Simulation summary

the gas-phase dissociation BMe2(NHMe) → BMe2 + NHMe was studied in PBE0-D3(BJ)//ωB97X-D3(BJ) (remark: not checked against measurements), where its bond dissociation energy at 0 K equals 5.40 eV.
the vapor-phase elimination of atomic H from Re(O)H to give ReO was studied in PBE0-D3(BJ)//ωB97X-D3(BJ) (remark: not checked against measurements; a ground state's spin is unsure; lacks the spin-orbit correction), where its bond dissociation energy at 0 K equals 3.10 eV.
Within r²SCAN-D4//ωB97X-D3(BJ), the gas-phase dissociation WCp(NO) → W(NO) + Cp (remark: not checked against measurements; a ground state's spin is unsure) is found to have a bond dissociation energy at 0 K of 4.11 eV.
the vapor-phase elimination of atomic Cl from MoF₃Cl₂ to give MoF₃Cl was studied in PBE0-D3(BJ)//ωB97X-D3(BJ) (remark: not checked against measurements), where its bond dissociation energy at 0 K equals 2.44 eV.
Within PBE0-D3(BJ)//ωB97X-D3(BJ), the gas-phase dissociation CoCp2 → CoCp + Cp (remark: not checked against measurements; a ground state's spin is unsure) is found to have a bond dissociation energy at 0 K of 3.52 eV.
Within ωB97M-V//ωB97X-D3(BJ), the vapor-phase elimination of atomic H from IrH(CO) to give Ir(CO) (remark: not checked against measurements; includes a large, rough spin-orbit shift) is found to have a bond dissociation energy at 0 K of 2.63 eV.
the vapor-phase elimination of atomic O from AlOF₂ to give AlF₂ was studied in r²SCAN-D4//ωB97X-D3(BJ) (remark: not checked against measurements), where its bond dissociation energy at 0 K equals 4.56 eV.
the gas-phase dissociation PtOCl2 → PtCl2 + O was studied in ωB97M-V//ωB97X-D3(BJ) (remark: not checked against measurements; a ground state's spin is unsure), where its bond dissociation energy at 0 K equals 2.34 eV.
the vapor-phase elimination of atomic Cl from SnCl₂(C₂H₄) to give SnCl(C₂H₄) was studied in ωB97M-V//ωB97X-D3(BJ) (remark: not checked against measurements), where its bond dissociation energy at 0 K equals 3.79 eV.
the vapor-phase elimination of atomic O from ScOF to give ScF was studied in PBE0-D3(BJ)//ωB97X-D3(BJ) (remark: not checked against measurements), where its bond dissociation energy at 0 K equals 6.63 eV.
the gas-phase dissociation HfF2Cl → HfF2 + Cl was studied in ωB97M-V//ωB97X-D3(BJ) (remark: not checked against measurements; the spin-orbit correction may lower a closed shell slightly too much), where its bond dissociation energy at 0 K equals 4.99 eV.
Within ωB97M-V//ωB97X-D3(BJ), the loss of one Sn atom from Sn(SiH₃) to give SiH₃ in the gas phase (remark: not checked against measurements; an atom's spin-orbit lowering may be too small) is found to have a bond dissociation energy at 0 K of 2.18 eV.
Within B2GP-PLYP-D3(BJ)//ωB97X-D3(BJ), the dissociation of gaseous GeH₂(GeH₃) into GeH₂ and GeH₃ (remark: not checked against measurements) is found to have a bond dissociation energy at 0 K of 2.00 eV.
the vapor-phase elimination of atomic F from TeF₃ to give TeF₂ was studied in B2GP-PLYP-D3(BJ)//ωB97X-D3(BJ) (remark: not checked against measurements), where its bond dissociation energy at 0 K equals 3.23 eV.
Within CCSD(T)//ωB97X-D3(BJ), the gas-phase dissociation SiH2FBr → SiHFBr + H (remark: not checked against measurements) is found to have a bond dissociation energy at 0 K of 3.97 eV.
Within B2GP-PLYP-D3(BJ)//ωB97X-D3(BJ), the gas-phase dissociation C2F5CN → CF2CF2CN + F (parent molecule: pentafluoropropionitrile) (remark: not checked against measurements) is found to have a bond dissociation energy at 0 K of 5.21 eV.